DFT results

- Cl:Si(111) surface, reaction Si2H6(g) + Cl* → SiH3* + SiH3Cl(g) (exchange with a surface group; the two bonds swap partners) at a surface Si atom, 1.15 nm² cell: HSE06-D3(BJ)//r2SCAN+rVV10 (remark: not checked against measurements) ΔE_rxn (separated reactants → separated products) -0.34 eV
- Mo self-adatom at a close-packed step on Mo(110), Bi impurities filling alternate edge positions: transition-state theory on PBEsol with r2SCAN+rVV10's prefactor (remark: the same calculation in r2SCAN+rVV10 missed its lab check on barriers; the adatom is metastable, as it's lower once it enters or rearranges the surface; the added element's arrangement is assumed; the prefactor is assumed, and may be tenfold off) rate constant k(25 °C) per path for descent of the step by the exchange mechanism 150000 s⁻¹, rate constant k(100 °C) per path for descent of the step by the exchange mechanism 3.9e+06 s⁻¹, rate constant k(250 °C) per path for descent of the step by the exchange mechanism 1.7e+08 s⁻¹, rate constant k(400 °C) per path for descent of the step by the exchange mechanism 1.4e+09 s⁻¹
- bare Pt(111) surface, reaction Ru(tmm)(CO)3 → C7H5O3Ru* + H* (by C-H scission; Ru(tmm)(CO)3 = tricarbonyl(trimethylenemethane)ruthenium) at a full inhibitor layer of (dimethylamino)trimethylsilane (bound by SiMe3(NMe2) → SiC5H14N* + ½ H2; 1.8 per nm²), 1.67 nm² cell: optB88-vdW//r2SCAN+rVV10 (remark: not checked against measurements; other bonds change too; the inhibitors move aside, over an unknown barrier) reaction energy before product desorption, relative to the separated reactants -0.58 eV
- interstitial Sn solute atom in hydrogen-containing amorphous silicon nitride (SiN:H, 20% H), charge +1, Fermi level at mid-gap, mean over cells' lowest sites: r2SCAN+rVV10 on r2SCAN geometries (remark: not checked against measurements; the glass is a bond-switching model; the guest binds to a flaw of the glass in some cells) solution energy referenced to bulk Sn 2.14 eV, E_sol vs. isolated Sn atom -1.24 eV
- NbRh (space group #10): PBEsol (remark: the lattice has imaginary phonons at 295 K in one or more functionals) lattice constant a 4.8315 Å, unit-cell parameter b 2.8202 Å, cell length c 6.9709 Å
- Cu(P(CH3)3) adsorbed on Al-terminated θ-CuAl2(001): rev-vdW-DF2 shortest bond from adsorbate Cu to surface Cu 2.34 Å, closest Cu(ads)–Al(surf) contact 2.54 Å, internal Cu-P bond length of the adsorbate 2.19 Å, internal C-P bond length of the adsorbate 1.83 Å
- threefold-coordinated Si atom with one dangling bond and three Si neighbours, near the interface between Si2N2O and Si(001), 1.0 Å into the Si from interface 2, total charge -1, reaction: Si-H + H in a bond of the channel → bare Si + H2: r²SCAN (remark: one path at one site in one model; the bonds that change differ from those named; the products have a lower arrangement; only H's modes are counted, with one too many at the saddle; the same calculation in HSE06 missed its lab check) forward-barrier shift from zero-point motion with hydrogen -0.021 eV, ΔZPE of the forward barrier for D -0.015 eV, ZPE correction to the reverse activation energy (H) -0.026 eV, zero-point contribution to the barrier of the back reaction with deuterium -0.018 eV, ΔZPE of reaction for H 0.005 eV, zero-point energy correction to the reaction energy, with deuterium 0.004 eV
- H-occupied O vacancy in amorphous In-Zn oxide with In:Zn = 1:2, mean over sites: HISS + transition-state theory with r2SCAN prefactors (remark: a learned potential made the glass; not checked against measurements; in r2SCAN it would probably ionise first at some sites) common logarithm of the jump frequency in s⁻¹, lowest-barrier step from H on a metal to a hydroxyl group, charge +1, 100 °C -6.0, common logarithm of the jump frequency in s⁻¹, lowest-barrier step from H on a metal to a hydroxyl group, charge +1, 250 °C -0.6, common logarithm of the jump frequency in s⁻¹, lowest-barrier step from H on a metal to a hydroxyl group, charge +1, 400 °C 2.5
- bare Cu2O(111), ordered monolayer of the sulfonic acid C4H10O3S (R-SO3H → RSO3* + H*, R = butyl, H* on a surface anion), 4.84 molecules per nm², 3 per cell: r2SCAN+rVV10 on rev-vdW-DF2 geometries (remark: not checked against measurements; a non-stoichiometric surface may be more stable; not every molecule is bonded to the surface; protons moved, so the layer isn't quite the equation's product; includes a rearrangement of the surface) monolayer formation energy per molecule from the uncoated substrate and the vapor (negative values favorable) -2.04 eV
- (0001) face of ruthenium with 25% of its hcp hollows filled by oxygen in a 2×2 superstructure, Cl atom (bonded to Zr, and to 2 Ru of the surface) of intact adsorbed ZrCl4, coverage 0.99 per nm²: PBEsol ΔSCF on r2SCAN+rVV10 geometries (remark: not checked against measurements) chemical shift of the chlorine 2p3/2 binding energy relative to chlorine bonded to zirconium in ZrCl4 vapour, corrected by adding the work function of the adsorbate-free surface -1.84 eV
- bare W(110), (cyclopentadienyl)tris(dimethylamido)hafnium adsorbed on a full inhibitor layer of aniline (bound by aniline → C6H6N* + ½ H2; 2.0 per nm²), 1.48 nm² cell: optB88-vdW//r2SCAN+rVV10 (remark: not checked against measurements; its electronic state is in doubt) adsorption energy for molecular (undissociated) adsorption, negative if favourable -1.22 eV
- low-cristobalite SiO2(101) (single-silanol coverage: 4.9 nm⁻²), band of the Si-O stretch of OH bonded to In and Si (mixed with the motion of the slab's own bonds; one mode per cell) at the reacting site after the step O-H* + InMe3 → O-InMe2* + CH4, 1.6 nm² cell: r2SCAN+rVV10 (remark: such values missed their lab check in r2SCAN+rVV10; the product may have lower forms) harmonic normal-mode frequency 862 1/cm, harmonic frequency of the deuterated isotopologue (D replacing H) 862 1/cm